Simulation summary

With r2SCAN+rVV10, we obtain for hydroxylated monoclinic ZrO2(-111) with 4.5 μ-OH per nm², after adsorbing 0.8 HCl/nm² (periodic surface cell, 1.33 nm² in area) (remark: a rebuilt layer, which a real surface needn't reach; from a provisional projection) a H-O ICOHP (avg.), added H attached to 1 O of -8.58 eV and a mean ICOBI per H–O bond, added H with 1 O neighbors of 0.66.